At the r²SCAN with HSE06 band edges level, As_Si in cadmium silicon phosphide (CdSiP2) [I-42d] (growth conditions most conducive to defect formation) shows an E_f(q = +1, EF = E_VBM) of 0.10 eV, an E_f(q = 0, EF = E_VBM) of 1.56 eV and an E_f(q = -1, EF = E_VBM) of 3.41 eV.

At the r²SCAN with HSE06 band edges level, interstitial H in Ca4GeP4 [P42/nmc] (in the growth that favours it most) shows an E_f(q = +1, EF = E_VBM) of 0.22 eV, an E_f(q = 0, EF = E_VBM) of 1.00 eV and an E_f(q = -1, EF = E_VBM) of 2.37 eV.

At the r²SCAN+rVV10 with HSE06 band edges level, Va_H in Rb2(C6HO4Cl2)2(C6H2O4Cl2)·6H2O [P-1] (chemical potentials from equilibrium with the compound's decomposition products, position 2i, (x, y, z) = (0.09, 0.22, 0.41)) (remark: further charges may be stable) shows an E_f(q = -1, EF = E_VBM) of 2.30 eV.

According to r²SCAN with HSE06 band edges, Mg_Y in Ba2Y(CO3)2F3 [Pbcn] (growth conditions most conducive to defect formation) (remark: further charges may be stable) has an E_f(q = 0, EF = E_VBM) of 1.44 eV and an E_f(q = -1, EF = E_VBM) of 3.55 eV.

At the r²SCAN with HSE06 band edges level, Al_Mg in AgMg2InS4 [I-42m] (growth conditions most conducive to defect formation) (remark: further charges may be stable) shows an E_f(q = +1, EF = E_VBM) of -1.26 eV and an E_f(q = -1, EF = E_VBM) of 4.65 eV.

At the r²SCAN with HSE06 band edges level, Mg on Al's site in Ca3Al2N4 [C2/c] (in the growth that favours it most) (remark: further charges may be stable) shows an E_f(q = 0, EF = E_VBM) of 1.48 eV and an E_f(q = -1, EF = E_VBM) of 2.23 eV.

At the r²SCAN+rVV10 with HSE06 band edges level, Al_Mg in MgZnSe2 [Cm] (under growth conditions most conducive to the defect, on the 2a site at (0.25, 0, 0.74)) shows an E_f(q = +1, EF = E_VBM) of -1.88 eV, an E_f(q = 0, EF = E_VBM) of 1.08 eV and an E_f(q = -1, EF = E_VBM) of 4.60 eV.

At the r²SCAN with HSE06 band edges level, Ga_N in Ca3Ga2N4 [C2/c] (8f (0.12, 0.33, 0.02), growth conditions giving the lowest defect formation energy) (remark: further charges may be stable) shows an E_f(q = -2, EF = E_VBM) of 8.84 eV.

According to r²SCAN+rVV10 with HSE06 band edges, Cd vacancy in HgCdTe2 [P-4m2] (in the growth that favours it most) has an E_f(q = +2, EF = E_VBM) of 1.48 eV, an E_f(q = 0, EF = E_VBM) of 1.26 eV and an E_f(q = -2, EF = E_VBM) of 1.72 eV.

At the r²SCAN with HSE06 band edges level, Cl_O in orthorhombic silver aluminate (4a site (0.12, 0.17, 0.44), in equilibrium with the host's decomposition products) shows an E_f(q = +1, EF = E_VBM) of 1.32 eV and an E_f(q = 0, EF = E_VBM) of 3.64 eV.

According to r²SCAN+rVV10 with HSE06 band edges, C_Sb in GaAl2Sb3 [Cc] (under growth conditions most conducive to the defect, on the 4a site at (0.12, 0.25, 0.88)) has an E_f(q = 0, EF = E_VBM) of 2.25 eV and an E_f(q = -1, EF = E_VBM) of 2.27 eV.

According to r²SCAN with HSE06 band edges, interstitial H in MgAgSb [I-4c2] (in the growth that favours it most) (remark: further charges may be stable) has an E_f(q = +1, EF = E_VBM) of 1.60 eV and an E_f(q = -1, EF = E_VBM) of 2.15 eV.

At the r²SCAN+rVV10 with HSE06 band edges level, S_Cl in iodine trichloride (ICl3) [P21/c] (Wyckoff position 4e at (0.29, 0.08, 0.32), chemical potentials fixed by the host's decomposition products) shows an E_f(q = +1, EF = E_VBM) of 1.89 eV, an E_f(q = 0, EF = E_VBM) of 2.78 eV and an E_f(q = -1, EF = E_VBM) of 4.43 eV.

According to r²SCAN with HSE06 band edges, H_i in Ba4PtTi2O10 [Cmce] (growth conditions most conducive to defect formation) has an E_f(q = +1, EF = E_VBM) of -0.94 eV, an E_f(q = 0, EF = E_VBM) of 1.66 eV and an E_f(q = -1, EF = E_VBM) of 4.67 eV.

According to r²SCAN+rVV10 with HSE06 band edges, Va_Ga in δ-gallium selenide [P63mc] (under growth conditions most conducive to the defect, on the 2a site at (0, 0, 0.08)) has an E_f(q = +1, EF = E_VBM) of 2.22 eV and an E_f(q = -1, EF = E_VBM) of 2.25 eV.

According to r²SCAN+rVV10 with HSE06 band edges, interstitial H in antiperovskite Sr3SnO [Pm-3m] (in the growth that favours it most) (remark: further charges may be stable) has an E_f(q = +1, EF = E_VBM) of 1.17 eV, an E_f(q = 0, EF = E_VBM) of 1.31 eV and an E_f(q = -1, EF = E_VBM) of 1.35 eV.